Calculated properties

When orthorhombic Ir5Al3 (space group #65) is calculated with GGA-PBEsol, the density of states within about 0.2 eV of the Fermi energy is 0.767 states/eV per atom. We ran r²SCAN on face-centered cubic ruthenium metal and found that its density of states within about 0.2 eV of the Fermi energy is 1.025 states/eV per atom, its average Fermi velocity is 7.162 10⁵ m/s, its G_Hill is 193.0 GPa, its Young's modulus E in the Hill approximation is 485.4 GPa, its E − E_hcp is 121.1 meV atom⁻¹ and its Poisson's ratio (Voigt–Reuss–Hill average) is 0.258. When Ru (P63/mmc) is measured, the Young's modulus is 412 GPa. When Ru (hcp, P63/mmc) is measured, the shear modulus is 173 GPa (298 K, annealed) and the Poisson's ratio is 0.25 (298 K, annealed).